DFT results

r²SCAN predicts that triclinic Cu2InAlSe2S2 (space group P1) has an rms displacement of Cu along the a axis at 298 K of 0.131 Å, a b-axis RMS displacement of Cu at 298 K of 0.132 Å, a u_rms of Cu along c at 298 K of 0.129 Å, an rms displacement of In along the a axis at 298 K of 0.104 Å, a b-axis RMS displacement of In at 298 K of 0.105 Å and a u_rms of In along c at 298 K of 0.104 Å. r2SCAN+rVV10 gives alpha-hydrogen iodate an rms displacement of H along the a axis at 298 K of 0.175 Å, a b-axis RMS displacement of H at 298 K of 0.134 Å, a u_rms of H along c at 298 K of 0.191 Å, an rms displacement of I along the a axis at 298 K of 0.092 Å, a b-axis RMS displacement of I at 298 K of 0.094 Å and a u_rms of I along c at 298 K of 0.086 Å. r2SCAN+U gives MgW2O6 (space group Pmn21) an rms displacement of Mg along the a axis at 298 K of 0.086 Å, a b-axis RMS displacement of Mg at 298 K of 0.081 Å, a u_rms of Mg along c at 298 K of 0.080 Å, an rms displacement of W along the a axis at 298 K of 0.053 Å, a b-axis RMS displacement of W at 298 K of 0.052 Å and a u_rms of W along c at 298 K of 0.055 Å. r2SCAN+rVV10 predicts that monoclinic Mn(SeO4)2 (space group C2/m) has an rms displacement of Mn along the a axis at 298 K of 0.123 Å, a b-axis RMS displacement of Mn at 298 K of 0.134 Å, a u_rms of Mn along c at 298 K of 0.078 Å, an rms displacement of Se along the a axis at 298 K of 0.118 Å, a b-axis RMS displacement of Se at 298 K of 0.134 Å and a u_rms of Se along c at 298 K of 0.087 Å.